DFT results

HSE06+BSE predicts that Ge$_2$H$_2$Cl$_4$ in P2$_1$/c, monoclinic has a binding energy of the lowest zero-momentum exciton of 1.849 eV, an energy of the lowest optically active exciton of 3.710 eV and an index of refraction at 589 nm (excitons included) of 1.822.